DFT results

formula & symmetry & system & functional & remark & result \\
\hline
4H-SiC & - & Si-site vacancy adjacent to P at the Si position, ground-state structure at each charge state q & DD-r2SCAN & the spin is unsure; not checked against measurements & relaxation volume of the defect with charge 0 -0.2 Å^3; formation energy sensitivity to equibiaxial tensile strain in the (001) plane for the defect with charge 0, ∂E_form/∂ε 13 meV/%; strain derivative of the defect formation energy for uniaxial stress along [100] (tensile strain positive), charge state 0, minimum over defect orientations 0 meV/%; strain derivative of the defect formation energy for uniaxial stress along [100] (tensile strain positive), charge state 0, maximum over defect orientations 7 meV/% \\
monoclinic HfO2 & P2_1/c, no. 14 & Ta at the Hf position adjacent to Si at the Hf position, ground-state structure at each charge state q & r²SCAN & not checked against measurements & relaxation volume of the defect with charge 0 0.0 Å^3 \\